r²SCAN gives SrSn3 in P63/mmc, No. 194 a formation energy of -0.39 eV/atom.
r2SCAN+rVV10 predicts that KAuMoO4 in C2/c has a theoretical band gap of 2.79 eV.
phonons alone in PBEsol, at 300 K predicts that BaRu2B2 in I4/mmm, No. 139 has a mean free path of electrons at 300 K of 3.6 nm.
r²SCAN predicts that LaBeSi in I41md, No. 109 has a magnetic moment of 0.23 μB/atom.
r2SCAN+rVV10 gives CaPbCl4 in P4/mmm, No. 123 a theoretical least direct gap of 4.39 eV.
r2SCAN+rVV10 predicts that 2H-SnS2 has an electron effective mass of 0.46 m_e.
LDA predicts that LiHfCuP2 in P3m1 has a volume of 14.7 Å³/atom.
Boltzmann equation in PET-MAD (on a structure that the potential relaxed and DFT didn't) gives MgGeO2F2 in Cmmm, No. 65 (temperature: 300) a free path beyond which half of the heat is carried at 300 K by the Boltzmann equation in a learned potential of 36.3 nm.
vdW-DF-cx gives Ag2BrCl in R-3m, No. 166 a volume of 21.9 Å³/atom.
Experimentally, BaO (Fm-3m) has a cohesive energy of 5.12 eV per atom (atomization enthalpy at 298 K, from measured heats, thermochemical cycle). Experimentally, BaO (halite type, Fm-3m) has a density of 6.02 g/cm³. r²SCAN gives NiAs-type BaO in P63/mmc a density of 6.02 g/cm³, an energy above competing phases of 120 meV/atom and a cohesive energy of 5.08 eV/atom.
DD-r2SCANH with spin-orbit coupling gives Cs2Sb2B2O7 in P-3m1, No. 164 an excess of the least direct gap over the band gap by DD-r2SCANH of 0.31 eV.
As measured, NdOF (phase not stated) has a density of 6.69 g/cm³. r2SCAN+rVV10 predicts that rhombohedral NdOF in R-3m has a density of 6.71 g/cm³ and an energy above competing phases of -54 meV/atom.